DFT results

Within r²SCAN+rVV10, the reaction Si-CH3 + H2 → Si-H + CH4 of one molecule with one Si-CH3 bond in non-crystalline SiC hydrogenated to 42 at.% H (cell formula Si40C44H60) (at one 1.89 Å bond picked for a low transition state, with the attacked Si bonded to 3 C and 1 Si, and the leaving C to 3 H and 1 Si at angles of 107°, 107° and 119° to the bond, in the product) (remark: the glass is a bond-switching model) is found to have a distance between the attacked Si and the attacking H of the molecule of 1.49 angstrom.